Simulation summary

r2SCAN+rVV10//rev-vdW-DF2 gives the surface reaction MoOCl4(ads) + B(ads) → MoOCl3(ads) + BCl(ads) on Mo(321) (remark: the same calculation in rev-vdW-DF2 missed its lab check; a much lower path may exist; only an estimate, as no saddle converged; further bonds break past the saddle) an activation energy Ea (reference: reactants adsorbed separately) of 1.82 eV.

PBEsol on HSE06 geometries predicts that N on O's site next to a vacancy of O in HfSiO4 [I41/amd] (charge +2, spin 1/2, about Cs symmetry, nucleus: Hf with 6 O at 2.04 to 2.32 Å and 1 N at 2.20 Å, 2.2 Å from the atom with the most spin) has a site spin magnetisation (Voronoi-cell integration) of -0.007 electrons.